Simulation summary

PBEsol on HSE06 geometries gives Al on Hf's site next to interstitial H in HfO2 (space group Pca21) (charge -1, spin 1/2, about C1 symmetry, nucleus: Hf with 7 O at 2.05 to 2.44 Å, with the most spin) (remark: this charge is never the stable one; the electron may be partly the host's own) a spin-up minus spin-down electron count in the atom's Voronoi cell of 0.244 electrons. PBEsol on HSE06 geometries gives a substitutional gallium impurity paired with chromium in an interstitial position (Ga_Si–Cr_i) in diamond cubic silicon (charge +1, spin 2, about Cs symmetry, nucleus: Si with 3 Si at 2.34 to 2.39 Å, 1 Ga at 2.45 Å and 1 Cr at 2.76 Å, 2.76 Å from the atom with the most spin) a spin-up minus spin-down electron count in the atom's Voronoi cell of 0.078 electrons. PBEsol on HSE06 geometries predicts that bismuth incorporated on the titanium sublattice (Bi_Ti) in anatase titania (charge 0, spin 1/2, about D2d symmetry, nucleus: Bi with 6 O at 2.11 to 2.18 Å, part of the defect and with the most spin) (remark: this charge is never the stable one) has a spin-up minus spin-down electron count in the atom's Voronoi cell of 0.183 electrons. DD-PBE0 on HSE06 geometries gives titanium incorporated on the zirconium sublattice paired with an oxygen vacancy (Ti_Zr–V_O) in monoclinic zirconium dioxide (charge +1, spin 1/2, on the O site with 3 Zr at a mean 2.09 Å, about C1 symmetry, nucleus: Zr with 7 O at 2.07 to 2.31 Å, 3.34 Å from the atom with the most spin) a spin-up minus spin-down electron count in the atom's Voronoi cell of 0.003 electrons.